{"compound": "Au2GeTe3", "space_group": "Imm2, orthorhombic", "method": "MS-B86bl", "remark": "doubtful: it includes the strain energy of another functional's geometry", "enthalpy of formation [eV per atom]": -0.06}
{"compound": "MgCdSi2Sb2P2", "space_group": "C2, monoclinic", "method": "r2SCAN+rVV10", "enthalpy of formation [eV per atom]": -0.15}
{"compound": "Au3SiF7", "space_group": "Cm, monoclinic", "method": "r2SCAN", "remark": "doubtful: it includes the strain energy of another functional's geometry", "enthalpy of formation [eV per atom]": -1.79}
{"compound": "Sn2GaO", "space_group": "R3m, rhombohedral", "method": "PBEsol", "enthalpy of formation [eV per atom]": -0.43}
{"compound": "TiCu3In4", "space_group": "P4/mmm", "method": "HSE06", "enthalpy of formation [eV per atom]": -0.01}
{"compound": "Ga2Al2AsSb3", "space_group": "R3m, rhombohedral", "method": "MS-B86bl", "enthalpy of formation [eV per atom]": -0.19}
{"compound": "CuZnHgBO4", "space_group": "I-4", "method": "PBEsol", "enthalpy of formation [eV per atom]": -1.21}
{"compound": "CsBaF3", "space_group": "R3c, rhombohedral", "method": "r2SCAN+SOC", "enthalpy of formation [eV per atom]": -3.59}